With hybrid DFT (HSE06), we obtain for MgTi2CrIr2Al2 (P-4m2) a N(E) within ~0.4 eV of E_F of 0.088 states/eV per atom, a spin polarisation near the Fermi level of 82.40 % and a largest local spin magnetic moment μ_spin of 3.532 μ_B.
Calculations on tetragonal Ta3RhPt2 (P4/mmm, no. 123) with MS0 yield a N(E) within ~0.4 eV of E_F of 0.587 states/eV per atom.